Formula & Symmetry & Functional & Mean atomic volume [A^3/atom] \\
\hline
Ba$_4$FeNbO$_8$ & P2$_1$/c & r2SCAN+U & 16.9 \\